First-principles data

## RbAuP (space group Cmce), start: r²SCAN
GW (G0W0@r2SCAN) results
calculated bandgap: 1.6 eV

## KBaSCl (space group R3m)
vdW-DF-cx results
calculated bandgap: 2.4 eV

## LiAgRa2F6 (space group Fm-3m)
r2SCAN+rVV10 results
calculated bandgap: 3.2 eV

## Ag3HS2 (space group R-3m)
r2SCAN results
calculated bandgap: 1.9 eV

## Be7SiN6 (space group Pmn2_1)
PBEsol results
calculated bandgap: 3.8 eV

## BiTaBr2F6 (space group C2)
HSE06 results
calculated bandgap: 4.2 eV

## CrRuP4 (space group P2/m)
r2SCAN results
calculated bandgap: 0.4 eV

## Zn2SiO4 (space group I-42m)
HSE06 results
calculated bandgap: 4.6 eV
measured: Zn2SiO4 (willemite, R-3): band gap = 5.4 eV

## Ti2SbS (space group P6_3/mmc)
r2SCAN results
calculated bandgap: 0.0 eV

## K2CaZn2Te4 (space group C2/m)
r2SCANh results
calculated bandgap: 2.2 eV

## Mo2B2TeSe5 (space group P3m1)
DD-r2SCANH with spin-orbit coupling results
calculated bandgap: 0.8 eV

## KLiTa2O6 (space group P4mm)
r2SCAN results
calculated bandgap: 2.6 eV

## BiAlWO6 (space group P3)
HSE06 results
calculated bandgap: 3.2 eV

## ordered Mg0.5Zn1.5TiO4 (space group P222_1)
HSE06 results
calculated bandgap: 4.2 eV

## MnPd2As (space group Fm-3m)
r2SCAN results
calculated bandgap: 0.0 eV

## Ba2BiScO6 (space group Fm-3m)
HSE06 results
calculated bandgap: 3.7 eV